WU<sub>2</sub> (space group No. 139)
functional: r2SCAN
cell length a: 3.427 Å
c-axis length: 9.651 Å